BaPdIn2 (space group Cmcm) / DFT (r2SCAN) / mean atomic volume: 27.3 Å³/atom